DFT results

| Compound | Space group | Case | Theory | Remark | Result |
|---|---|---|---|---|---|
| Al(CH3CH(CH2)CH3)2Cl adsorbed on the Al/Ru-terminated RuAl(110) surface | - | - | r2SCAN+rVV10//rev-vdW-DF2 | the same calculation in rev-vdW-DF2 missed its lab check on binding energies; the slab's lower magnetic state isn't used | harmonic free energy of adsorption at 10 Pa (200 °C) -1.46 eV; harmonic free energy of adsorption at 10 Pa (300 °C) -1.14 eV; harmonic free energy of adsorption at 10 Pa (400 °C) -0.82 eV |
| short-circuited Ru(0001)/ZrO2(111)/Ru(0001) capacitor with a polar Pca2_1 film | - | 6 cation planes thick, hcp Ru strained to fit the film, abrupt single-domain model, polarization counted from cubic fluorite, with 1/2 O removed for each outermost cation at its top interface, polarized away from the top interface | PBEsol on r2SCAN+rVV10 geometries | not checked against measurements | shift of the top interface's electron barrier from the stoichiometric interface's -0.19 eV |
| clean TiN(100) | - | Si atom (in SiH3; bonded to 3 H, and to N of the surface) of reacted SiH3Cl (split into SiH3 (on N and Ti) and Cl (on Ti)), surface coverage 0.86 nm⁻² | r2SCAN on r2SCAN+rVV10 geometries | other products may be lower | Bader charge of Si (ground state) 2.70 e; Bader charge of Si (with the core hole, counting its charge) 1.87 e; adsorbate's gain of Bader electrons with the core hole (which overstates the charge transfer) 0.79 |
| cubic Al2Pt | Fm-3m | I interstitial, host Pt forced off its site and replaced there by I, exposed to 1 bar I2 gas, compound formation suppressed | RPBE on rescaled r2SCAN geometries | not checked against measurements; the lowest interstitial has a host atom off its site, which may take a high barrier to reach; in the undisturbed crystal it would dissolve less, bind to vacancies much more strongly and perhaps move faster | log10 of the solubility in I atoms per host atom (100 °C) -38.1; log10 of the solubility in I atoms per host atom (400 °C) -22.9; log10 of the solubility in I atoms per host atom (800 °C) -15.9 |